First-principles data

Formula	Space group	Method	Result
Sc₃InSe	P2₁/m, no. 11	r²SCAN	intraband plasma frequency 1.89 eV; RMS Fermi velocity 2.33 ×10⁵ m/s; bulk resistivity × electron mean free path 33.5 ×10⁻¹⁶ Ω m²; lowest Drude plasma frequency 1.30 eV; Drude plasma energy (maximum over directions) 2.60 eV; figure of merit ρλ along the optimal transport axis 17.8 ×10⁻¹⁶ Ω m²
YRu₄Sb₁₂	Im3̄, no. 204	r²SCAN	cell volume per atom 24 Å³ per atom
BaAgCrSe₃	P2₁/m, no. 11	HSE	calculated band gap 1.2 eV
ScMgCu	P6̄2m, no. 189	r²SCAN	ρλ along the worst axis 17.8 ×10⁻¹⁶ Ω m²
C18H15Cl3N2Zn	P-1	r²SCAN+rVV10	electron DOS effective mass 11 mₑ; CB effective density of states at 300 K 8.5e+20 cm^-3; splitting between the lowest and second-lowest conduction bands 0.15 eV; valence-band hole effective mass 3.9 mₑ; m*_DOS,h 3.3 mₑ; valence-band effective DOS at 300 K 1.5e+20 cm^-3
GeAs4Se7	P-3m1	r²SCAN+SOC	SOC-induced valence-band spin splitting 0.00 meV; spin-splitting parameter α of the valence band 0.00 eV Å; spin splitting of the conduction band 0.00 meV; conduction-band spin-splitting coefficient α 0.00 eV Å
NbVB₄	P6/mmm, no. 191	r²SCAN	second-order elastic constant C11 660 GPa; second-order elastic constant C12 117 GPa; second-order elastic constant C13 162 GPa; second-order elastic constant C33 470 GPa; second-order elastic constant C44 232 GPa
Zr₃Ag₂Zn	P4/mmm, no. 123	r²SCAN	intraband plasma frequency 3.21 eV; RMS Fermi velocity 3.40 ×10⁵ m/s; bulk resistivity × electron mean free path 17.4 ×10⁻¹⁶ Ω m²; lowest Drude plasma frequency 2.39 eV; Drude plasma energy (maximum over directions) 3.56 eV; figure of merit ρλ along the optimal transport axis 14.3 ×10⁻¹⁶ Ω m²
La₆BiAs₂S₃	C2/m, no. 12	r²SCAN+rVV10	reflectance at 450 nm 29 %; reflectance at 550 nm 28 %; reflectance at 633 nm 23 %; reflectance at 650 nm 22 %
NiMnO(BO₃)	Pc, no. 7	HSE	calculated smallest direct band-gap energy E_g,dir 2.35 eV
YMg₂Pt₂	Cmc2₁, no. 36	r²SCAN	avg. Bader charge (Y) 1.82 e; avg. Bader charge (Mg) 1.54 e; avg. Bader charge (Pt) -2.44 e
Ba₂BiUSe₆	P2₁/c, no. 14	r²SCAN+rVV10	magnitude of the Bi quadrupole coupling constant 50.8 MHz; highest Bi NQR frequency 8.19 MHz
nickel gallium oxide	Imma, no. 74	r²SCAN+U	Curie–Weiss θ -33 K
Sr3Pd2Zn3	Cmcm	r²SCAN	width of the hyperbolic region 0.00 eV; mean imaginary part of the interband dielectric function from 800 to 2500 nm 40
Y₆CoS₅	C2/m, no. 12	r²SCAN	rigidity modulus 53.6 GPa; elastic modulus 132 GPa; Poisson's ratio 0.23; calculated density 4.80 g/cc; modulus of hydrostatic compression 81.4 GPa; universal anisotropy index A^U 0.34
C4H16Cl4CuN2O2	C2/c	r²SCAN+rVV10	C 2p orbital occupancy per atom 2.9; occupied C 2p band center relative to the valence band maximum -5.37 eV; O 2p orbital occupancy per atom 5.0; occupied O 2p band center relative to the valence band maximum -4.06 eV; Cl 3p orbital occupancy per atom 5.6; occupied Cl 3p band center relative to the valence band maximum -1.64 eV
Pd2Pt6In	P42/mnm	r²SCAN	colour parameter L* 86; CIELAB a* (+ red, − green) 1; b* coordinate in CIELAB colour space 4; C*_ab 4
SrPtGeSi	Cmcm, no. 63	r²SCAN	formation energy from the elements -0.9 eV per atom
Ba₈Te₄Se₃S	R3̄m, no. 166	r²SCAN+rVV10	distance to the convex hull 19 meV atom⁻¹; E_coh per atom 4.68 eV per atom; calculated density 5.00 g/cc; formation energy with SOC -2.239 eV per atom
NbFe3	R-3m	r²SCAN	ρλ along the worst axis 22.9 ×10⁻¹⁶ Ω m²; degree of transport spin polarisation 10 %
UI₃Br	Cmcm, no. 63	r²SCAN+rVV10	m_h* along a 1.3 mₑ
Mg₂Co₅B₄	Fmmm, no. 69	r²SCAN	intraband plasma frequency 2.73 eV; RMS Fermi velocity 3.55 ×10⁵ m/s; bulk resistivity × electron mean free path 25.5 ×10⁻¹⁶ Ω m²; lowest Drude plasma frequency 1.75 eV; Drude plasma energy (maximum over directions) 3.42 eV; figure of merit ρλ along the optimal transport axis 16.8 ×10⁻¹⁶ Ω m²
ZrFeIr	Imma	r²SCAN	Zr 4d orbital occupancy per atom 3.1; mean energy of the filled zirconium 4d states measured from the Fermi level -2.59 eV; Fe 3d orbital occupancy per atom 6.6; mean energy of the filled iron 3d states measured from the Fermi level -3.00 eV; Ir 5d orbital occupancy per atom 8.0; mean energy of the filled iridium 5d states measured from the Fermi level -3.49 eV
NaHg₂	P6/mmm, no. 191	r²SCAN	real permittivity ε′ at 633 nm -3.5; ε″(633 nm) 15